BrPb2Sb (P3m1) (cell parameters taken from Pb2SbI) was studied in PET-MAD-S 1.6 (machine-learned potential), where its shear modulus (Hill average) equals 4.09 GPa, its Young's modulus (Hill average) equals 10.58 GPa, its elastic constant C11 equals 26.73 GPa, its elastic constant C12 equals 9.84 GPa, its elastic constant C13 equals 4.70 GPa and its elastic constant C33 equals 6.21 GPa.
CGe4Si5 (Imm2) was studied in GFN1-xTB (tight binding), where its shear modulus (Hill average) equals 43.55 GPa, its Young's modulus (Hill average) equals 111.9 GPa, its Poisson's ratio (Hill average) equals 0.285, its Vickers hardness (empirical estimate) equals 6.576 GPa, its longitudinal speed of sound in a polycrystal equals 6.287 km/s and its transverse speed of sound in a polycrystal equals 3.447 km/s.
Within SevenNet-l3i5 (machine-learned potential), SrAl2ZrO6 (P4/mmm) is found to have a shear modulus (Hill average) of 112.5 GPa, a Young's modulus (Hill average) of 281.5 GPa, an elastic constant C11 of 300.4 GPa, an elastic constant C12 of 142.2 GPa, an elastic constant C13 of 114.0 GPa and an elastic constant C33 of 353.3 GPa.
Within GFN1-xTB (tight binding), SiGe (Imm2) is found to have a shear modulus (Hill average) of 39.42 GPa, a Young's modulus (Hill average) of 100.9 GPa, a Poisson's ratio (Hill average) of 0.280, a Vickers hardness (empirical estimate) of 5.952 GPa and a longitudinal speed of sound in a polycrystal of 5.977 km/s.
Within SevenNet-0 (machine-learned potential), rubidium fluoride (RbF) (F-43m) is found to have a shear modulus (Hill average) of 9.50 GPa, a Young's modulus (Hill average) of 24.82 GPa, an energy relative to the rocksalt structure of 89.80 meV/atom and a Poisson's ratio (Hill average) of 0.306. Measurements on RbF (NaCl structure, Fm-3m) find a shear modulus of 12.84 GPa (polycrystal, 298 K, Voigt-Reuss-Hill average of single-crystal constants, from single-crystal elastic constants), a Young's modulus of 33.35 GPa (polycrystal, 298 K, Voigt-Reuss-Hill average of single-crystal constants, from single-crystal elastic constants) and a Poisson's ratio of 0.299 (polycrystal, 298 K, Voigt-Reuss-Hill average of single-crystal constants, from single-crystal elastic constants).
Within r²SCAN, Hg2MgS3 (P3m1) is found to have a shear modulus (Hill average) of 15.99 GPa, a Young's modulus (Hill average) of 43.94 GPa, an elastic constant C11 of 85.34 GPa, an elastic constant C12 of 47.62 GPa and an elastic constant C13 of 41.64 GPa.
fcc lanthanum was studied in MACE-MPA-0 (machine-learned potential), where its shear modulus (Hill average) equals 16.61 GPa, its Young's modulus (Hill average) equals 40.20 GPa, its elastic constant C11 equals 36.64 GPa, its elastic constant C12 equals 16.38 GPa and its elastic constant C44 equals 23.14 GPa. Measurements on it find a C11 of 34.5 GPa (fcc, single crystal, 298 K, metastable fcc phase), a C12 of 20.4 GPa (fcc, single crystal, 298 K, metastable fcc phase) and a C44 of 18 GPa (fcc, single crystal, 298 K, metastable fcc phase). Measurements on La (dhcp, P63/mmc) find a shear modulus of 14.9 GPa and a Young's modulus of 38 GPa.
Within r²SCAN+D3(BJ)-ATM, O4PTa (Cmcm) is found to have a shear modulus (Hill average) of 95.30 GPa and a Young's modulus (Hill average) of 238.7 GPa.
Al7As3P4 (Cm) was studied in PET-OMAD-S (machine-learned potential), where its shear modulus (Hill average) equals 39.37 GPa and its Young's modulus (Hill average) equals 100.8 GPa.
Within PBEsol, H2NaO3PTe (Cm) is found to have a shear modulus (Hill average) of 11.97 GPa, a Young's modulus (Hill average) of 30.28 GPa, a Poisson's ratio (Hill average) of 0.265, a longitudinal speed of sound in a polycrystal of 3.423 km/s and a transverse speed of sound in a polycrystal of 1.934 km/s.
AuGe2 (Fm-3m) was studied in SevenNet-0 (machine-learned potential), where its shear modulus (Hill average) equals 1.98 GPa, its Young's modulus (Hill average) equals 5.89 GPa, its elastic constant C11 equals 73.35 GPa, its elastic constant C12 equals 71.73 GPa, its elastic constant C44 equals 3.55 GPa and its Poisson's ratio (Hill average) equals 0.486.
Within PET-MAD-S 1.6 (machine-learned potential), MoO6Re (P4mm) is found to have a shear modulus (Hill average) of 85.96 GPa, a Young's modulus (Hill average) of 219.8 GPa, an elastic constant C11 of 338.9 GPa, an elastic constant C12 of 207.0 GPa, an elastic constant C13 of 101.8 GPa and an elastic constant C33 of 161.6 GPa.
Within PET-OMat-S (machine-learned potential), InPbPt (Imma) is found to have a shear modulus (Hill average) of 24.78 GPa, a Young's modulus (Hill average) of 66.83 GPa, a Poisson's ratio (Hill average) of 0.348, a longitudinal speed of sound in a polycrystal of 2.943 km/s, a transverse speed of sound in a polycrystal of 1.419 km/s and an elastic Debye temperature of 166.4 K.
NbIrCoNi (Pmmm) was studied in PET-OMat-S (machine-learned potential), where its shear modulus (Hill average) equals 125.7 GPa, its Young's modulus (Hill average) equals 319.8 GPa, its Poisson's ratio (Hill average) equals 0.272, its longitudinal speed of sound in a polycrystal equals 5.662 km/s, its transverse speed of sound in a polycrystal equals 3.168 km/s and its elastic Debye temperature equals 442.6 K.
hexagonal diamond tin (P63/mmc) was studied in GFN1-xTB (tight binding), where its shear modulus (Hill average) equals 20.98 GPa, its Young's modulus (Hill average) equals 56.14 GPa, its elastic constant C11 equals 88.89 GPa, its elastic constant C12 equals 47.43 GPa, its elastic constant C13 equals 37.54 GPa and its elastic constant C33 equals 97.01 GPa. When Sn (I41/amd) is measured, the shear modulus is 20.8 GPa and the Young's modulus is 55 GPa (298 K).
Within MACE-MPA-0 (machine-learned potential), ZrCrN2 (R-3m) is found to have a shear modulus (Hill average) of 104.5 GPa, a Young's modulus (Hill average) of 271.0 GPa, an elastic constant C11 of 362.7 GPa, an elastic constant C12 of 154.4 GPa, an elastic constant C13 of 158.4 GPa and an elastic constant C33 of 331.6 GPa.